Calculated properties

Formula  Space group  Case  Theory  Remark  Result  experiment
Bi$_{2}$SSeI$_{2}$  #6  sheet, 3L  TASK  doubtful  electron affinity χ 3.88 eV  -
(1 1 1)-oriented Cs$_{2}$GeBr$_{6}$ surface  #225  d$_{slab}$ = 12.3 Å  HISS+SOC  doubtful: it includes the strain energy of another functional's geometry  surface energy per unit area 0.06 J m-2  -
SrAl$_{2}$Te$_{4}$  #125  -  GGA-PBEsol  -  calculated VBM–CBM gap 1.30 eV  -
Al$_{3}$B$_{2}$As$_{5}$  #8  -  TASK  -  calculated max. energy gap near E$_{F}$ 1.446 eV; calculated gap between the highest occupied and lowest unoccupied levels 1.446 eV  -
(1 0 0)-oriented MnPdNiGa surface  #119  d$_{slab}$ = 3.8 Å  r2SCAN+SOC  -  density of states N(E) averaged over approximately E$_{F}$ ± 0.2 eV 0.492 states/eV per atom; maximum local spin moment 4.251 μB; maximum absolute local orbital moment 0.008 μB  -
In6P2As3Sb  P1  Si substituting for P (site 1 of 2), 1 in 4  r2SCAN+rVV10  -  substitutional energy 1.50 eV  -
TeSe$_{2}$  -  sheet  r2SCAN+rVV10  -  valence band maximum below the vacuum level 5.79 eV  -
ZrSn$_{2}$S$_{6}$  #162  sheet, 2L  LDA  -  valence band maximum below the vacuum level 6.97 eV  -
Sr$_{5}$Tl$_{3}$  #69  neutral V$_{Tl}$ center (site 1 of 3), 32 atoms per supercell  r2SCAN+SOC  -  density of states N(E) averaged over approximately E$_{F}$ ± 0.4 eV 0.933 states/eV per atom  -
CaCu$_{6}$Al$_{6}$  #12  neutral Al$_{Cu}$ center (site 1 of 2), 26 atoms per supercell  r²SCAN  -  mean radial displacement of the defect's first coordination shell (positive outward) 0.044 Å; largest displacement of a host atom 0.107 Å  -
scheelite-type ScVO$_{4}$  #88  neutral v$_{O}$ center, 24 atoms per supercell  optB88-vdW  -  net spin magnetisation per cell 2 μB; maximum local spin moment 0.902 μB  -
La$_{4}$InGa$_{2}$  #166  -  PET-OMat-S (machine-learned potential)  -  K$_{0}$ 41 GPa  -
CrRuIr$_{6}$  #123  Co$_{Ir}$ center (site 1 of 2), 1 out of 24  MACE-MPA-0 (machine-learned potential)  -  substitutional energy 0.40 eV  -
(1 1 0)-oriented NiCuAl$_{2}$ surface  #225  d$_{slab}$ = 10.3 Å  vdW-DF2  doubtful: it includes the strain energy of another functional's geometry  surface energy per unit area 0.74 J m-2  -
CsScTl$_{2}$Cl$_{6}$  #146  neutral V$_{Cl}$ center (site 2 of 2), 30 atoms per supercell  EV93  -  net spin magnetisation per cell 1.001 μB; maximum local spin moment 0.317 μB  -
Pt9InSn2  P4/mmm  Al substituting for Pt (site 3 of 4), 1 in 36  r²SCAN  -  a-axis lattice constant 4.035 Å; unit-cell edge length c 11.98 Å; ⟨d$_{NN}$⟩ (dopant site, 12-fold coordination) 2.802 Å; change in average atomic volume 0.086 %  -
Ba3ZnInGe2  C2/c  -  SOGGA  doubtful: it includes the strain energy of another functional's geometry  energy relative to the composition-weighted average of Ba$_{3}$Zn$_{2}$Ge$_{2}$ and Ba$_{3}$In$_{2}$Ge$_{2}$ in their Immm forms 4.950 meV/atom  -
(11$\bar{2}$0)-oriented PrAlO$_{3}$ surface  #167  d$_{slab}$ = 5.3 Å  GGA-PBEsol  -  valence band maximum below the vacuum level 3.38 eV  -
Ag$_{2}$CuAl  #99  Sn$_{Al}$ center, 1 out of 8  HSE06  -  density of states N(E) averaged over approximately E$_{F}$ ± 0.4 eV 0.213 states/eV per atom  -
V$_{5}$S$_{4}$  #87  -  r2SCAN-L  -  density of states N(E) averaged over approximately E$_{F}$ ± 0.4 eV 0.642 states/eV per atom  -
alpha-Zn3P2  P42/nmc  Cd substituting for Zn (site 2 of 3), 1 in 24  GAM  -  calculated max. energy gap near E$_{F}$ 0.739 eV; calculated gap between the highest occupied and lowest unoccupied levels 0.739 eV  undoped Zn3P2 (tetragonal, P42/nmc): band gap = 1.5 eV (direct)
K2Pb2AsSb  P3m1  (11-20) surface, 8.8 Å film  r²SCAN  -  surface energy per unit area 0.38 J m-2  -
ordered PtSe$_{1.5}$Te$_{0.5}$  #11  sheet, 1L  rVV10  -  cleaving energy 0.61 J m-2  -
Ba₄AsBr₅  Immm  (100) surface, 4.9 Å film  HSE03  -  electron affinity χ 1.86 eV  -